Calculated properties

hydroxylated monoclinic HfO2(-111) surface (2.3 terminal OH/nm², 2.3 bridging OH/nm²), surface Hf atom (bonded to 7 O and H; 2.0 Å below the adsorbate-free surface's top heavy atom) beside intact adsorbed trisilylamine, adsorbed at an areal density of 0.76/nm² | HSE06 ΔSCF on r2SCAN+rVV10 geometries (remark: its lab check passed, but had no case like this; less sure for a transition metal in a compound) | Hf 4f7/2 binding energy shift relative to the substrate peak: 0.20 eV
α-cristobalite SiO2(101) surface with 4.9 single silanol groups per nm², Hf atom (in Cl2HHfS; bonded to 2 Cl and S, and to 2 O of the surface) of the adsorbed product of the step O-HfCl3* + H2S → O-HfCl2(SH)* + HCl (earlier: HfCl4 binds at O-H and loses Cl as HCl), adsorbed at an areal density of 0.61/nm² | PBEsol ΔSCF on r2SCAN+rVV10 geometries (remark: not checked against measurements; the product may have lower forms; less sure for a transition metal in a compound) | ΔBE(Hf 4f7/2) vs. gas-phase HfCl4 (reference Hf bonded to 4 Cl): -1.30 eV
bare RuAl(110), Hf atom (in Cl3Hf; bonded to 3 Cl, and to 2 Ru and Al of the surface) of reacted HfCl4 (split into Cl3Hf (on Al and Ru) and Cl (on Al and Ru)), coverage 1.00 per nm² | RPBE ΔSCF on r2SCAN+rVV10 geometries (remark: not checked against measurements; other products may be lower; less sure for a transition metal in a compound) | ΔE_B(Hf 4f7/2) relative to Hf bound to 4 Cl in HfCl4(g), with the adsorbate-free work function φ added to the Fermi-referenced E_B: -3.88 eV